We ran r²SCAN on Fe12SiB5 (No. 97) and found that its shear modulus is 126 GPa and its Young's modulus is 319 GPa. When ScHf5N5 (No. 12) is calculated with r²SCAN, the volume is 12.5 Å³/atom.